A Ru(Ir)⁰ center (site 3 of 3) in Ru₃Ir₅ in Amm2, No. 38 (Ir-rich environment, 32 atoms per supercell) was studied in GGA-PBEsol, where its E_f equals -0.11 eV.
A neutral P vacancy in PtPBr in P3m1 (27-atom cell) was studied in optB88-vdW, where its electronic density of states near the Fermi level (within about 0.4 eV) equals 0.350 states/eV per atom.
a (100)-oriented ordered Sc₀.₇₅In₀.₂₅N surface in I4/mmm, No. 139 (t_film = 11.3 Å) was studied in HSE03, where its computed smallest direct gap equals 2.090 eV.
A Se(Br) center (13-fold site) in phosgenite-type Pb₂CO₃Br₂ (1-in-8 replacement) was studied in SCAN, where its largest atomic spin magnetic moment equals 0.407 μB.
Within HSEsol, a (110)-oriented ordered Sc₀.₅In₀.₅N surface in P4/mmm, No. 123 (t_film = 11.4 Å) is found to have an ionization energy of 4.26 eV.
A Se(Cd)⁰ center in ordered CdS₀.₅Se₀.₅ in P-4m2, No. 115 (32-atom supercell) was studied in r²SCAN, where its average outward displacement of the defect's nearest neighbors equals 0.037 Å and its maximum atomic displacement in the host lattice equals 0.150 Å.
a (100)-oriented orthorhombic CaMnO₃ surface (t_film = 7.9 Å) was studied in GGA-PBEsol (remark: not the ground state), where its average nearest-neighbor distance ⟨d_NN⟩ equals 1.914 Å, its slab thickness d between the centres of the outermost atoms equals 7.204 Å and its closest atom–atom distance equals 1.714 Å.
Within optB88-vdW, a Ti(Sc) center in half-Heusler ScPdSb in F-43m, No. 216 (1-in-8 replacement) (remark: doubtful) is found to have a total spin moment per cell of 0.333 μB and a largest atomic spin magnetic moment of 0.214 μB.